Within r2SCAN, Hf and Ta on each other's sites in Hf5TaC6 [C2/m] (charge: 0) is found to have an energy to exchange two nearby atoms of 0.08 eV.

Within r²SCAN+rVV10, a (111)-oriented surface of H5As3O10 (triarsenic acid) [P-1, No. 2] (top layer H, then half a plane of O, half a plane of O and O) is found to have a filled surface states above valence top of 0.66 eV and a tensile surface stress averaged over directions of 0.6 N/m.

the Ti3Sb (100) surface [Pm-3n, No. 223] (top layer half a plane of Ti, then Ti2Sb) was studied in r2SCAN, where its moment within spheres of topmost atoms (Ti) equals 1.26 μB.

Within PBE0, a Li–vacancy defect pair (Li_Zn–v_In) in InGaZnO4 (IGZO) [P2/m, No. 10] (ordered alloy phase) (remark: Li_Zn–v_In(-4) may not be converged; Li_Zn–v_In can rearrange into a lower defect) is found to have a binding energy (positive if they attract) (Li_Zn(-1) + v_In(-3) → Li_Zn–v_In(-4)) of -1.05 eV.

Within HSE06, N substituting for S (N_S) in wurtzite cadmium sulphide is found to have a transition level above valence band (0/-1) of 0.64 eV and a transition level below conduction band (0/-1) of 1.59 eV.

Within r²SCAN+rVV10 with HSE06 band edges, Co substituting for Mg (Co_Mg) in MgCdTe2 [Pmc21, No. 26] is found to have a transition level above valence band (0/-1) of 1.88 eV and a transition level below conduction band (0/-1) of 0.54 eV.

the Ti4TaN4 (110) surface [I4/m, No. 87] (top layer TiN, then TiN and Ta) was studied in r2SCAN, where its outer atoms move out from slab middle (N) equals -0.02 Å and its outer atoms move out from slab middle (Ti) equals -0.21 Å.

Within r²SCAN+rVV10, the CuHg2GaTe4 (101) surface [I-42m, No. 121] (top layer half a plane of Cu, then Te) is found to have a surface energy of 0.39 J/m2.

The (100) surface of HfCuGe2 [P4/nmm] (ending in HfCuGe2 over HfCuGe2) was studied in r2SCAN, where its surface energy equals 1.79 J/m2.

Within r2SCAN, the UPtGe (101) surface [Imm2, No. 44] (top layer 2 Ge, then 2 Pt) is found to have a work function of 5.07 eV.

O substituting for N (O_N) in Ba4MgSi2N6 [Fddd, No. 70] (32h site at (0.09, 0.37, 0.44), under the most favorable growth conditions for the defect) was studied in r²SCAN with HSE06 band edges (remark: further charges may be stable), where its formation energy with Fermi level in mid gap equals 0.07 eV.

the Y2Ir3Si5 (021) surface [Ibam, No. 72] (top layer Y2Ir3Si5, then Y2Ir3Si5) was studied in r2SCAN, where its surface energy equals 1.75 J/m2.

Interstitial Si (Si_i) in YSi3N5 [P212121, No. 19] was studied in r²SCAN with HSE06 band edges, where its transition level above valence band (0/-2) equals 4.16 eV and its transition level below conduction band (0/-2) equals 0.98 eV.

Within r²SCAN+U, a neutral O vacancy in BaCo(PO4)2 [C2/m] (site 4i at 0.32 0 0.88, O-rich) is found to have a formation energy of 0.74 eV.

Within HSE06, Al substituting for Zn (Al_Zn) in Zn2Ge2As3P [C2, No. 5] is found to have a transition level above valence band (+1/0) of 1.35 eV and a transition level below conduction band (+1/0) of 0.00 eV.

Within r2SCAN, the zircon-type lutetium orthovanadate (110) surface [I41/amd, No. 141] (top layer 2 O, then LuV, from the bulk band edges) is found to have an electron affinity of 5.00 eV.

Within HSE06, F substituting for S (F_S) in alpha-lanthanum sesquisulfide (Wyckoff position 4c at (0.01, 0.25, 0.39)) is found to have a transition level above valence band (+1/0) of 1.71 eV and a transition level below conduction band (+1/0) of 0.02 eV.

Within PBE0, an oxygen divacancy (v_O–v_O) in quartz (silica) [P3221, No. 154] is found to have a binding energy (positive if they attract) (v_O(0) + v_O(0) → v_O–v_O(0)) of 0.18 eV and a binding energy (positive if they attract) (v_O(-1) + v_O(0) → v_O–v_O(-1)) of 0.60 eV.

A Cl–vacancy defect pair (Cl_S–v_S) in 2H-molybdenum disulphide [P63/mmc, No. 194] was studied in HSE06 (remark: shallow levels aren't counted), where its lowest stable charge equals -1 e.

the hexagonal germania (10-10) surface (top layer Ge, then O, from the bulk band edges) was studied in r2SCAN, where its electron affinity equals 5.84 eV.

Within r²SCAN+rVV10 with HSE06 band edges, Li substituting for Zn (Li_Zn) in AgZn2AlTe4 [I-42m, No. 121] (defect formation energy minimized over growth conditions) is found to have a formation energy with Fermi level at valence band top (charge 0) of 0.82 eV and a formation energy with Fermi level at valence band top (charge -1) of 0.87 eV.

Within HSE06, a missing Se atom (v_Se) in WMoSe4 [P-6m2, No. 187] (crystallographic position 2i, (x, y, z) = (2/3, 1/3, 0.37)) is found to have a transition level above valence band (0/-1) of 0.81 eV and a transition level below conduction band (0/-1) of 0.61 eV.

Within r2SCAN, the (001) surface of Au4Ga [Cmmm] (ending in half a plane of Au over Au2Ga) is found to have a work function of 4.98 eV.

Within r²SCAN with HSE06 band edges, the Pd interstitial (Pd_i) in tetragonal zirconium dioxide (remark: further charges may be stable) is found to have a unpaired electrons (charge +4) of 0.00, a unpaired electrons (charge +2) of 0.00, a unpaired electrons (charge +1) of 1 and a unpaired electrons (charge 0) of 0.00.